Simulation summary

Task: estimate the HSE06+D3(BJ) result for a P-for-O substitution (PO) in Cl4MoO in I4 (1 out of 4).
Answer: net spin magnetic moment per cell 1 μB and largest atomic spin magnetic moment 0.282 μB

Task: estimate the LDA result for a neutral missing H atom (VH) (site 2 of 2) in magnesium cobalt hydride Mg2CoH5 in P4/nmm (32 atoms per supercell) (remark: doubtful: the moment doesn't fit the electron count, so bands are partly filled on this k-mesh).
Answer: net spin magnetic moment per cell 0.630 μB and largest atomic spin magnetic moment 0.154 μB